Computed values

monoclinic HfZr₃Ta₂Nb₂Ge₄ (C2, No. 5) was studied in DFT-r2SCAN, where its mean Zr–neighbor distance (5 nearest neighbors) equals 2.805 Å and its mean Hf–neighbor distance (5 nearest neighbors) equals 2.803 Å. Within DFT-r2SCAN, orthorhombic HfZrTi₂Ta₄Ge₄ (Amm2, No. 38) is found to have a mean Zr–neighbor distance (5 nearest neighbors) of 2.753 Å.